Computed values

[HSE06+BSE] indium orthovanadate-V, +3% biaxial strain in the (001) plane: binding energy of the lowest direct exciton = 0.420 eV, energy of the lowest bright exciton = 2.599 eV
[PBEsol+DMFT] ordered Zn0.5Hg0.5TiO3 [R3, no. 146]: calculated band gap = 3.58 eV